Calculated properties

Task: estimate the r2SCAN+U result for BiCrSbO6 (P42nm) (at 300 K).
Answer: lattice thermal conductivity within one 100 nm grain (a) 5.5 W/(m K), lattice thermal conductivity within one 100 nm grain (b) 5.5 W/(m K) and lattice thermal conductivity within one 100 nm grain (c) 4.4 W/(m K)

Q: What does r2SCAN give for CaGeF6 (R-3, #148) (evaluated at temperature T = 300 K)?
A: The lattice thermal conductivity within one 100 nm grain (a) is 1.4 W/(m K), the lattice thermal conductivity within one 100 nm grain (b) is 1.4 W/(m K) and the lattice thermal conductivity within one 100 nm grain (c) is 1.8 W/(m K).

Q: What does r2SCAN give for RuBa2O2Se2 (C2/m, #12) (evaluated at temperature T = 300 K)?
A: The lattice thermal conductivity within one 100 nm grain (a) is 3.6 W/(m K), the lattice thermal conductivity within one 100 nm grain (b) is 4.4 W/(m K) and the lattice thermal conductivity within one 100 nm grain (c) is 1.8 W/(m K).

Q: What does r2SCAN+rVV10 give for SnBeSb2 (I-42d, #122) (evaluated at temperature T = 600 K)?
A: The lattice thermal conductivity within one 100 nm grain (a) is 3.8 W/(m K), the lattice thermal conductivity within one 100 nm grain (b) is 3.8 W/(m K) and the lattice thermal conductivity within one 100 nm grain (c) is 3.1 W/(m K).

Q: What does r2SCAN give for CaMgAsO4F (C2/c, #15) (evaluated at temperature T = 300 K)?
A: The lattice thermal conductivity within one 100 nm grain (a) is 2.4 W/(m K), the lattice thermal conductivity within one 100 nm grain (b) is 2.1 W/(m K) and the lattice thermal conductivity within one 100 nm grain (c) is 2.0 W/(m K).

Task: estimate the r2SCAN+rVV10 result for In4CdP4Se (R3m, #160) (evaluated at temperature T = 600 K).
Answer: lattice thermal conductivity within one 100 nm grain (a) 3.9 W/(m K), lattice thermal conductivity within one 100 nm grain (b) 3.9 W/(m K) and lattice thermal conductivity within one 100 nm grain (c) 1.6 W/(m K)

Q: What does r2SCAN give for BaCaO2 (Pnma) (at 600 K)?
A: The lattice thermal conductivity within one 100 nm grain (a) is 1.5 W/(m K), the lattice thermal conductivity within one 100 nm grain (b) is 2.2 W/(m K) and the lattice thermal conductivity within one 100 nm grain (c) is 1.5 W/(m K).

Task: estimate the r2SCAN result for scheelite-type samarium orthoarsenate (evaluated at temperature T = 600 K).
Answer: lattice thermal conductivity within one 100 nm grain (a) 3.8 W/(m K), lattice thermal conductivity within one 100 nm grain (b) 3.8 W/(m K) and lattice thermal conductivity within one 100 nm grain (c) 2.8 W/(m K)

Task: estimate the r2SCAN result for terbium aluminium borate (R32, #155) (evaluated at temperature T = 600 K).
Answer: lattice thermal conductivity within one 100 nm grain (a) 4.7 W/(m K), lattice thermal conductivity within one 100 nm grain (b) 4.7 W/(m K) and lattice thermal conductivity within one 100 nm grain (c) 4.3 W/(m K)

Q: What does r2SCAN give for PdP2 (C2/c) (at 600 K)?
A: The lattice thermal conductivity within one 100 nm grain (a) is 7.5 W/(m K), the lattice thermal conductivity within one 100 nm grain (b) is 11 W/(m K) and the lattice thermal conductivity within one 100 nm grain (c) is 11 W/(m K).

Task: estimate the r2SCAN+U result for Nb2CrO6 (C2/c, #15) (evaluated at temperature T = 300 K).
Answer: lattice thermal conductivity within one 100 nm grain (a) 2.7 W/(m K), lattice thermal conductivity within one 100 nm grain (b) 3.5 W/(m K) and lattice thermal conductivity within one 100 nm grain (c) 5.7 W/(m K)

Task: estimate the r2SCAN result for Ba7TiB6O18 (R-3, #148) (evaluated at temperature T = 300 K).
Answer: lattice thermal conductivity within one 100 nm grain (a) 0.95 W/(m K), lattice thermal conductivity within one 100 nm grain (b) 0.95 W/(m K) and lattice thermal conductivity within one 100 nm grain (c) 1.0 W/(m K)

Q: What does r2SCAN+U give for Ca4FeO5 (C2/m) (at 300 K)?
A: The lattice thermal conductivity within one 100 nm grain (a) is 4.1 W/(m K), the lattice thermal conductivity within one 100 nm grain (b) is 4.0 W/(m K) and the lattice thermal conductivity within one 100 nm grain (c) is 4.2 W/(m K).

Task: estimate the r2SCAN result for EuK2F6 (Immm, #71) (evaluated at temperature T = 300 K).
Answer: lattice thermal conductivity within one 100 nm grain (a) 2.6 W/(m K), lattice thermal conductivity within one 100 nm grain (b) 1.4 W/(m K) and lattice thermal conductivity within one 100 nm grain (c) 1.1 W/(m K)

Task: estimate the r2SCAN result for MnMg2CaSe4 (I4/mmm, #139) (evaluated at temperature T = 300 K).
Answer: lattice thermal conductivity within one 100 nm grain (a) 1.9 W/(m K), lattice thermal conductivity within one 100 nm grain (b) 1.9 W/(m K) and lattice thermal conductivity within one 100 nm grain (c) 1.7 W/(m K)

Q: What does r2SCAN+U give for manganese orthostannate (Imma, #74) (evaluated at temperature T = 300 K)?
A: The lattice thermal conductivity within one 100 nm grain (a) is 6.1 W/(m K), the lattice thermal conductivity within one 100 nm grain (b) is 8.2 W/(m K) and the lattice thermal conductivity within one 100 nm grain (c) is 5.7 W/(m K).